DFT results

| crystal | space group | case | functional | remark | result |
|---|---|---|---|---|---|
| underdense amorphous InGaZnO₄ of density 5.24 g/cm³ | - | O atom (neighbours Ga at 1.79 Å (which has 4 O), Ga at 1.79 Å (4 O); 2.98 Å from the defect) at an O vacancy (charge +2; the missing O was bonded to 2 In and 2 Zn; nearest metals Zn at 2.3 Å, Zn at 3.1 Å, In at 3.1 Å and In at 3.2 Å) | r2SCAN ΔSCF | not checked against measurements; a learned potential made the glass; without the cell's charged background, about 0.2 eV higher per unit of positive charge | core-level O 1s binding-energy shift (relative to its element's mean in the defect-free film) -0.54 eV |
| vacant O site near the junction of Si₄O₅N₂ with the (001) surface of Si | - | at a depth of 1.3 Å in amorphous Si₄O₅N₂ from interface 2, 2-fold coordinated by Si | HSE06 | one site in one model; one charge is only metastable; this method missed its lab check | transition level above valence band of Si (+2/+1) -0.03 eV; transition level below conduction band of Si (+2/+1) 1.16 eV; transition level above valence band of amorphous Si4O5N2 (+2/+1) 2.22 eV; transition level below conduction band of amorphous Si4O5N2 (+2/+1) 3.78 eV; transition level above valence band of Si (+2/0) -0.85 eV; transition level below conduction band of Si (+2/0) 1.97 eV |
| dried amorphous SiO₂ substrate with exposed, strained silicon sites and 1.4 × 10¹⁴ free OH groups per cm² | - | C atom (bonded to 2 H, C and S) of intact adsorbed BuSH, adsorbed at an areal density of 0.69/nm² | PBEsol ΔSCF on r2SCAN+rVV10 geometries | not checked against measurements; one small patch, and a learned potential made the glass; the surface is metastable, as it has a lower form | core-level C 1s binding-energy shift (relative to C bonded to 2 H, C and S in gaseous BuSH) 0.78 eV |
| monoclinic HfO2 | P21/c | C on O's site next to Si on Hf's site, in its lowest form at each charge | HSE06 | its two charges lie on unlike sites or axes; not checked against measurements | transition level above valence band (+2/-2) 3.43 eV; pressure coefficient of the transition level's height above the valence band (+2/-2) 11 meV/GPa; pressure coefficient of the transition level's depth below the conduction band (+2/-2) -10 meV/GPa |
| Cl–Si(111) (one Si–Cl bond per top-layer atom) | - | surface Si atom (bonded to 3 Si, and to C of the adsorbate; 2.0 Å below the adsorbate-free surface's top heavy atom) beside reacted InMe3 (split into C2H6ClIn (with Cl from the slab, with no bond to the surface) and CH3 (on Si)), adsorbed at an areal density of 0.87/nm² | r2SCAN+rVV10 | other products may be lower | bond length Si-Si 2.36 Å; bond length Si-C (to the adsorbate) 1.88 Å |
| 4H-SiC | - | Si vacancy next to a B substitutional on Si, h-site Si next to h-site Si, N↑ − N↓ equivalent to 3 μB with defect charge -2 and 2 μB with defect charge -3, not the ground-state form but a metastable one at charge -3 | DD-r2SCAN | the spin is unsure; the pair isn't bound at some charges; such values missed their lab check | vertical emission energy if radiative (electron capture at charge -2) 0.25 eV; vertical photoionization energy (electron release from charge -3) 0.97 eV; vertical emission energy if radiative (hole capture at charge -3) 2.53 eV; vertical photoionization energy (hole release from charge -2) 3.25 eV |
| Ga₂O₃ in the amorphous phase | - | O atom (bonded to 3 Ga; 2.90 Å from the defect) at an O vacancy holding one H (charge +1; as H on metal; the missing O was bonded to 3 Ga; nearest metals Ga at 1.9 Å, Ga at 2.2 Å, Ga at 2.3 Å, Ga at 3.3 Å and Ga at 3.7 Å) | LAK on r2SCAN geometries | such values missed their lab check; a learned potential made the glass | quadrupole coupling C_Q of ¹⁷O 4.71 MHz |
| amorphous TiO₂ with 4.1 OH per 100 Å² of surface | - | reaction O-H* + MoO2Cl2 → O-MoO2Cl* + HCl at a full inhibitor layer of (dimethylamino)trimethylsilane (bound by SiMe3(NMe2) + H* → SiC3H9* + C2H7N; 3.4 per nm²), less one molecule per cell,, 10 Pa gas pressure, 1.46 nm² cell | transition-state theory on ωB97M-V//r2SCAN+rVV10 | not checked against measurements; one patch of a glass that a learned potential made; with estimated vibrations | Arrhenius activation energy of the reaction from the adsorbed state (400 °C) 0.79 eV; log10 of the rate constant of the reaction from the adsorbed state in s⁻¹ (400 °C) 7.3; log10 of the reverse rate constant in s⁻¹ (400 °C) 8.4; log10 of the reaction probability per collision (400 °C) -4.6 |
| gas-phase dissociative ionization e⁻ + GeMe2Cl → GeMeCl⁺ + CH3 + 2 e⁻ | - | - | CCSD(T)//ωB97X-D3(BJ) | not checked against measurements | thermochemical threshold energy at 0 K 10.56 eV |
| CsCl-type RuAl | - | W substitutional on Al | PBEsol | not checked against measurements | relaxation volume 3.1 Å³; slope of the formation energy with tensile biaxial strain in the (001) plane -45 meV/%; slope of the formation energy with tensile strain under uniaxial stress along [100] -15 meV/% |
| amorphous indium-gallium oxide (1:1 In:Ga) | - | O atom (bonded to 1 In and 2 Ga at 1.82 to 2.19 Å), defect-free, melt-quenched sample 1 | r²SCAN | such values missed their lab check; a learned potential made the glass | quadrupole coupling C_Q of ¹⁷O 6.79 MHz; field-gradient asymmetry η 0.20 |
| cyclo[C(CHC)CCCHCH]* → CCHCHC(C)CHC* on Rh(211) | - | - | r2SCAN+rVV10//rev-vdW-DF2 | not checked against measurements; the slab's lower magnetic state isn't used | reaction energy (each species adsorbed separately) -0.46 eV |